Simulation summary

Ra$_2$GeO$_4$ (No. 55) was studied in DFT-r2SCAN, where its crystallographic density D$_x$ equals 7.66 g/cm3, its energy relative to the most stable decomposition products equals 28 meV per atom and its cohesive energy equals 5.19 eV/atom.

TlSmS$_2$ (No. 166) was studied in r2SCAN+rVV10, where its crystallographic density D$_x$ equals 6.48 g/cm3 and its energy relative to the most stable decomposition products equals -17 meV per atom.

Ti$_3$O$_4$ (No. 65) was studied in DFT-r2SCAN, where its crystallographic density D$_x$ equals 4.84 g/cm3, its energy relative to the most stable decomposition products equals 80 meV per atom, its cohesive energy equals 6.61 eV/atom and its Fermi-level density of states equals 0.40 per eV per atom.

Ag$_6$BiSbS$_8$ (No. 111) was studied in r2SCAN+rVV10, where its crystallographic density D$_x$ equals 5.30 g/cm3, its energy relative to the most stable decomposition products equals 99 meV per atom and its cohesive energy equals 3.17 eV/atom.

HfGe (No. 11) was studied in DFT-r2SCAN, where its crystallographic density D$_x$ equals 11.49 g/cm3, its energy relative to the most stable decomposition products equals 11 meV per atom, its cohesive energy equals 5.80 eV/atom and its Fermi-level density of states equals 0.20 per eV per atom.

Within DFT-r2SCAN, MnAl2B (Pmmm) is found to have a crystallographic density D$_x$ of 4.13 g/cm3, an energy relative to the most stable decomposition products of 26 meV per atom, a cohesive energy of 4.38 eV/atom and a Fermi-level density of states of 0.35 per eV per atom.

MoHg$_7$SbP$_{12}$ (No. 147) was studied in r2SCAN+rVV10, where its crystallographic density D$_x$ equals 6.98 g/cm3, its energy relative to the most stable decomposition products equals 218 meV per atom and its cohesive energy equals 2.57 eV/atom.

Within DFT-r2SCAN, V2Mo2O11 (P21/m) is found to have a crystallographic density D$_x$ of 4.12 g/cm3, an energy relative to the most stable decomposition products of 33 meV per atom and a cohesive energy of 5.68 eV/atom.

potassium tetrafluoroborate (No. 198) was studied in DFT-r2SCAN, where its crystallographic density D$_x$ equals 2.54 g/cm3 and its cohesive energy equals 4.99 eV/atom. Experiment gives KBF4 (orthorhombic, Pnma) a density of 2.505 g/cm³.

AlPaO$_4$ (No. 141) was studied in DFT-r2SCAN, where its crystallographic density D$_x$ equals 6.95 g/cm3, its energy relative to the most stable decomposition products equals 17 meV per atom and its cohesive energy equals 7.16 eV/atom.

Within r2SCAN+rVV10, Cs$_7$CaTe$_5$F$_{23}$ (No. 2) is found to have a crystallographic density D$_x$ of 4.50 g/cm3, an energy relative to the most stable decomposition products of 112 meV per atom and a cohesive energy of 3.74 eV/atom.

Y2AlN (Cmcm) was studied in DFT-r2SCAN, where its crystallographic density D$_x$ equals 4.68 g/cm3, its energy relative to the most stable decomposition products equals 113 meV per atom, its cohesive energy equals 5.29 eV/atom and its Fermi-level density of states equals 0.35 per eV per atom.

MoTc$_2$Be (No. 225) was studied in DFT-r2SCAN, where its crystallographic density D$_x$ equals 9.32 g/cm3, its energy relative to the most stable decomposition products equals 220 meV per atom, its cohesive energy equals 5.48 eV/atom and its Fermi-level density of states equals 0.91 per eV per atom.

NiMoO4 (P2/c) was studied in r2SCAN+U+rVV10, where its crystallographic density D$_x$ equals 5.23 g/cm3 and its energy relative to the most stable decomposition products equals 67 meV per atom.

Within r2SCAN+rVV10, RbAsS6 (Pmn2_1) is found to have a crystallographic density D$_x$ of 2.67 g/cm3, an energy relative to the most stable decomposition products of 48 meV per atom and a cohesive energy of 3.15 eV/atom.

Mn$_3$PdO$_8$·4H$_2$O (No. 2) was studied in r2SCAN+rVV10, where its crystallographic density D$_x$ equals 3.34 g/cm3, its energy relative to the most stable decomposition products equals 72 meV per atom and its cohesive energy equals 4.12 eV/atom.